Calculations on Sc in place of one Si atom in the top plane of the Si-terminated C49-TiSi2(021) surface (axes a < c < b) with RPBE on rescaled rev-vdW-DF2 geometries (remark: the same calculation in rev-vdW-DF2 missed its lab check on pure metals; the real surface would probably be partly covered by its own adatoms) yield a Sc-for-Si substitution energy vs. solid scandium and silicon of -0.09 eV and a segregation energy ΔE_seg referenced to a like site 5.4 Å beneath the surface (negative values favour this site) of -1.22 eV.
With RPBE on rescaled rev-vdW-DF2 geometries, we obtain for the Zn_Cu defect 1.8 Å below the Cu(100) surface (remark: the same calculation in rev-vdW-DF2 missed its lab check on pure metals) a Zn-for-Cu substitution energy vs. solid zinc and copper of -0.19 eV and a segregation energy ΔE_seg referenced to a like site 5.4 Å beneath the surface (negative values favour this site) of 0.04 eV.
With RPBE on rescaled rev-vdW-DF2 geometries, we obtain for Ge in place of one Si atom 0.7 Å below the Si/Ti-terminated TiSi(210) surface (axes b < c < a) (remark: the same calculation in rev-vdW-DF2 missed its lab check on pure metals) a Ge-for-Si substitution energy vs. solid germanium and silicon of 0.16 eV and a segregation energy ΔE_seg referenced to a like site 5.0 Å beneath the surface (negative values favour this site) of -0.30 eV.
Calculations on the Pd_W defect 3.1 Å beneath the Si-terminated surface of tetragonal WSi2(112) with rev-vdW-DF2 (remark: this method missed its lab check on pure metals) yield a Pd-for-W substitution energy vs. solid palladium and tungsten of 0.68 eV and a segregation energy ΔE_seg referenced to a like site 5.1 Å beneath the surface (negative values favour this site) of -0.51 eV.
Calculations on Nb in place of one Co atom in the top plane of the ferromagnetic Co(0001) surface with BEEF-vdW on rescaled rev-vdW-DF2 geometries (remark: the same calculation in rev-vdW-DF2 missed its lab check on pure metals) yield a Nb_Co defect formation energy (μ_Nb from solid Nb, μ_Co from ferromagnetic bulk Co) of 0.23 eV and a segregation energy ΔE_seg referenced to a like site 4.0 Å beneath the surface (negative values favour this site) of -0.08 eV.
With r²SCAN+rVV10 on rescaled rev-vdW-DF2 geometries, we obtain for Al/Co-terminated CoAl(110) with one Co atom 4.1 Å below the surface replaced by Pd (remark: the same calculation in rev-vdW-DF2 missed its lab check on pure metals; the slab may have a lower magnetic state) a Pd_Co defect formation energy (μ_Pd from solid Pd, μ_Co from ferromagnetic bulk Co) of -0.20 eV.
With RPBE on rescaled rev-vdW-DF2 geometries, we obtain for one silver atom incorporated on the nickel sublattice of NiAl at 1.4 Å below the aluminum-terminated (100) face (remark: the same calculation in rev-vdW-DF2 missed its lab check on pure metals; the clean slab may be magnetic; metastable, as a structure with a displaced host atom lies lower) an Ag_Ni defect formation energy (μ_Ag from solid Ag, μ_Ni from ferromagnetic bulk Ni) of 1.55 eV.
With rev-vdW-DF2, we obtain for S in place of one Si atom 1.6 Å below the Ni/Si-terminated NiSi(010) surface (axes b < a < c) (remark: this method missed its lab check on pure metals; metastable, as the impurity lies lower away from the site) a reaction energy for substituting S for Si, consuming H2S(g) and releasing H2(g) and Si(s) of 0.63 eV and a segregation energy ΔE_seg referenced to a like site 5.0 Å beneath the surface (negative values favour this site) of -0.18 eV.
With RPBE on rescaled rev-vdW-DF2 geometries, we obtain for one iridium atom incorporated on the zirconium sublattice of ZrSi2 at 4.6 Å below the silicon-terminated (021) face (b > a > c) (remark: the same calculation in rev-vdW-DF2 missed its lab check on pure metals) an Ir-for-Zr substitution energy vs. solid iridium and zirconium of 2.62 eV.
Calculations on Mg in place of one Ru atom 0.8 Å below the stepped Ru(10-15) surface with BEEF-vdW on rescaled rev-vdW-DF2 geometries (remark: the same calculation in rev-vdW-DF2 missed its lab check on pure metals) yield a Mg-for-Ru substitution energy vs. solid magnesium and ruthenium of -0.80 eV and a segregation energy ΔE_seg referenced to a like site 3.9 Å beneath the surface (negative values favour this site) of -1.21 eV.
With RPBE on r²SCAN geometries, we obtain for In on Ta's site in amorphous Ir45Ta55 (mean over sites) (remark: not checked against measurements; a learned potential made the glass; only 2 sites gave a value) a substitutional formation energy referenced to bulk In and bulk Ta of 1.40 eV.
Calculations on La_Ti in a-TiSi (mean across local environments, one per site) with r²SCAN (remark: not checked against measurements; a learned potential made the glass) yield a substitutional formation energy referenced to bulk La and bulk Ti of 1.59 eV.
Calculations on a single Hf_N substitutional defect in the first atomic layer of TiN(100) (relaxed Hf position: off-site) with rev-vdW-DF2 (remark: this method missed its lab check on pure metals; metastable, as the impurity lies lower away from the site) yield an E_f(Hf_N) with μ_Hf from bulk Hf and μ_N = E(NH3, g) − 3/2 E(H2) of 5.24 eV and a segregation energy ΔE_seg referenced to a like site 4.3 Å beneath the surface (negative values favour this site) of -6.05 eV.
With r²SCAN+rVV10 on rescaled rev-vdW-DF2 geometries, we obtain for Mo/Si-terminated tetragonal MoSi2(110) with one Mo atom at 4.6 Å depth replaced by Sn (remark: the same calculation in rev-vdW-DF2 missed its lab check on pure metals) a substitutional energy of Sn at the Mo site (reference states: crystalline α-Sn and Mo) of 6.08 eV.
With BEEF-vdW on rescaled rev-vdW-DF2 geometries, we obtain for the Ir_Ta defect 4.6 Å below the Ta(110) surface (remark: the same calculation in rev-vdW-DF2 missed its lab check on pure metals) an Ir-for-Ta substitution energy vs. solid iridium and tantalum of -1.83 eV.
Calculations on B_Zr in a-Ni50Zr50 (mean across local environments, one per site) with RPBE on r²SCAN geometries (remark: not checked against measurements; a learned potential made the glass; only 2 sites gave a value) yield a substitutional formation energy referenced to bulk B and bulk Zr of 0.27 eV.
With RPBE on r²SCAN geometries, we obtain for B_Zr in a-ZrB2 (mean across local environments, one per site) (remark: not checked against measurements; a learned potential made the glass) a substitutional formation energy referenced to bulk B and bulk Zr of 3.38 eV.
Calculations on the Sc_Mo defect 1.4 Å below the Mo(100) surface with RPBE on rescaled rev-vdW-DF2 geometries (remark: the same calculation in rev-vdW-DF2 missed its lab check on pure metals) yield a Sc-for-Mo substitution energy vs. solid scandium and molybdenum of 0.33 eV and a segregation energy ΔE_seg referenced to a like site 4.6 Å beneath the surface (negative values favour this site) of -0.15 eV.
With RPBE on r²SCAN geometries, we obtain for Zr_W in a-W50Si20N30 (mean across local environments, one per site) (remark: not checked against measurements; a learned potential made the glass) a substitutional formation energy referenced to bulk Zr and bulk W of -1.55 eV.
With r²SCAN+rVV10 on rescaled rev-vdW-DF2 geometries, we obtain for Pd_Al in CuAl2(001) (θ phase, Al termination, depth 2.3 Å) (remark: the same calculation in rev-vdW-DF2 missed its lab check on pure metals) a Pd-for-Al substitution energy vs. solid palladium and aluminum of -0.82 eV and a segregation energy ΔE_seg referenced to a like site 4.7 Å beneath the surface (negative values favour this site) of -0.01 eV.
With RPBE on r²SCAN geometries, we obtain for Be on Ti's site in amorphous Ru50Ti50 (mean over sites) (remark: not checked against measurements; a learned potential made the glass; only 1 site gave a value) a substitutional formation energy referenced to bulk Be and bulk Ti of 0.66 eV.